DFT results

Compound	Symmetry	System	Theory	Remark	Result
Co	P63/mmc	magnesium on the cobalt site at the prism-plane a-type edge dislocation, slip vector 1/3⟨11-20⟩, slip plane (1-100), dislocation line parallel to [0001], linear defect density 1 per 8.2 Å	r2SCAN on RPBE geometries	this method missed its lab check in other metals; this method wrongly puts fcc cobalt below hcp	binding energy to the dislocation (positive = attractive) 1.62 eV
Hf(MeCp)2Me(OMe) adsorbed on Si(100)-(2×1), with one Cl on each dimer atom	-	coverage 0.42 per nm², reacted: split into HfC13H17OCl (with Cl from the surface, unbound) and CH3 (on Si), 1 Hf-C bond opened	RPBE-D3//r2SCAN+rVV10	not checked against measurements; other products may be lower	reactive adsorption energy from the gas (negative if exothermic) -1.73 eV
amorphous InGaZnO4 of low density (5.53 g/cm³)	-	Ga atom (neighbours O at 1.83, 1.85, 1.89 and 1.90 Å; nearest metal Ga at 2.66 Å; 2.74 Å from the defect) at an O vacancy (charge +2; the missing O was bonded to 1 In, 2 Ga and 1 Zn; nearest metals In at 2.4 Å, Ga at 2.5 Å, Zn at 2.5 Å, Ga at 2.7 Å and Ga at 3.3 Å)	r2SCAN ΔSCF	not checked against measurements; a learned potential made the glass; without the cell's charged background, about 0.2 eV higher per unit of positive charge	Ga 2p core-level shift (CLS) from the mean Ga binding energy in the pristine film 0.41 eV
fluorinated silicate glass (SiOF) containing 7 at.% F (Si36F8O68 cell)	-	reaction Si-O + H2O → Si-OH + H-O of one molecule with one Si-O bond, attack at the Si of one SiO4 unit, 1.62 Å bond taken as typical, leaving O shared by 2 Si with a bridging angle of 150°	r2SCAN+rVV10	the glass is a bond-switching model	change in zero-point energy on forming the prereaction complex from the gas-phase molecule and the empty glass 0.08 eV; ΔZPE‡ relative to the separated gas molecule and glass host 0.02 eV; zero-point energy correction to the reaction energy (relative to the free gas and the empty glass) 0.11 eV
Nb	Im-3m	Ca on Nb's site	RPBE + defect scattering theory	-	residual resistivity increase per at.% of defects, dilute limit 5.28 μΩ cm per at.%
39-degree asymmetric boundary where the (2 -1 2) face of one C11b WSi2 grain meets the (3 -7 14) face of another	-	-	r2SCAN + Landauer transport	this method missed its lab check on pure metals' clean boundaries; a lower structure may exist; sensitive to the cell, as the crystal has few channels	ASR (area-specific resistance) 13.5 fΩ m²; mean electron reflection probability for incidence from the (2 -1 2) grain 65.6 %; mean electron reflection probability for incidence from the (3 -7 14) grain 67.7 %; Landauer–Büttiker conductance per unit area 0.04937 ×10¹⁵ S/m²
amorphous Al2O3 with 7.2 OH per nm²	-	reaction [C6H5S]* + Mo(CO)6 → [C6H5S]Mo(CO)5* + CO at a full inhibitor layer of benzenethiol (bound by PhSH + OH* → C6H5S* + H2O; 2.7 per nm²), less one molecule per cell,, 1.11 nm² cell	r2SCAN+rVV10	not checked against measurements; one patch of a glass that a learned potential made; the slab has a lower form	transition-state energy referenced to the reactants at infinite separation 0.30 eV; ΔE‡ (from the adsorbed state) 1.02 eV; reaction energy before product desorption, relative to the separated reactants -0.31 eV; E(separated products) − E(separated reactants) -0.15 eV
Mo(NtBu)2(NMe2)2 adsorbed on bare TiN(100)	-	molecular adsorption, coverage 0.56 nm⁻²	vdW-DF2	-	d_min(N_ads-Ti_surf) 1.96 Å
1,3-cyclohexadiene adsorbed on α-cristobalite SiO2(101) with 4.9 single silanols per nm²	-	coverage 0.61 per nm², intact	r2SCAN+rVV10	-	E_def(surface) 0.07 eV; ΔE_def of the adsorbate 0.00 eV; interaction energy between the distorted adsorbate and distorted surface -0.66 eV; nonlocal vdW term of the adsorption energy -0.27 eV
niobium at the Σ17 (530)[001] symmetric tilt boundary of bcc Mo	-	solute coverage of one atom per 0.87 nm²	DFT-r2SCAN	only its sign was checked against measurements	Rice-Wang ΔW_sep per solute, no solute migration to a better surface site after cleavage (< 0 embrittling) 0.07 eV; change in work of separation per unit area (solute left in its as-cleaved position) 0.01 J/m^2
slab model of the tetragonal HfO2 (100) surface (P42/nmc, free-standing, 12 cation layers)	-	Miller indices referred to a 3.6 × 3.6 × 5.2 Å cell, clean surface	r2SCAN+rVV10	not checked against measurements; it may have no barrier to the lower form; only metastable	in-plane surface stress τ in the direction of the 5.16 Å cell vector (positive in tension) -2.70 N/m; surface stress perpendicular to the 5.16 Å cell edge (tensile positive) 10.12 N/m; surface shear stress magnitude along the 5.16 Å cell vector 0.04 N/m
θ-Al2Cu	I4/mcm	Cu-site Mn (Mn_Cu)	DFT-r2SCAN	not checked against measurements	lowest principal value of the force dipole tensor (positive when it dilates the crystal) 1.2 eV; intermediate eigenvalue of the elastic dipole tensor (positive for lattice expansion) 2.4 eV; largest principal value of the elastic dipole tensor (positive for lattice expansion) 2.4 eV
non-crystalline In–Ga–Zn oxide with [In]:[Ga]:[Zn] = 2:1:2	-	O atom (bonded to 2 In and 1 Zn; 2.76 Å from the defect) at interstitial H (charge -1; as H on metal; nearest metals Zn at 1.7 Å, Zn at 1.7 Å, In at 2.7 Å, In at 3.2 Å and Zn at 3.4 Å)	LAK on r2SCAN geometries	such values missed their lab check; a learned potential made the glass; usually not the lowest form at this charge	electric quadrupole coupling constant C_Q of the O-17 nucleus 5.38 MHz
non-crystalline In–Ga–Zn oxide with [In]:[Ga]:[Zn] = 2:1:1	-	O atom (bonded to 3 In; 3.24 Å from the defect) at an O vacancy holding two H (charge 0; as two H on metals; the missing O was bonded to 2 In and 2 Zn; nearest metals Zn at 2.0 Å, In at 2.1 Å, In at 2.2 Å, Zn at 2.5 Å and Zn at 3.4 Å)	LAK on r2SCAN geometries	such values missed their lab check; a learned potential made the glass	electric quadrupole coupling constant C_Q of the O-17 nucleus 4.47 MHz
trigonal Te	-	F at a substitutional site (F_Te)	DFT-HSE06	an unsure finite-size correction; a charge may not be stable; this method missed its lab check on levels	ZPL energy for electron capture by the 0 charge state 0.47 eV; relaxation energy for electron capture in charge state 0 0.26 eV; average phonon energy for electron capture in charge state 0 11 meV; Huang–Rhys factor S (lower bound, electron capture, q = 0) 23.4; configuration-coordinate crossing-point barrier for electron capture by the 0 charge state 0.04 eV
beta-Si3N4	P63/m	C on Si's site next to a vacancy of N, charge +1, on the N site with 3 Si at 1.73 Å, atom: C with 3 N at 1.38 to 1.40 Å, part of the defect	DFT-r2SCAN	the vacancy's electrons may be shared out unevenly	C Bader charge q (ground state) 1.55 e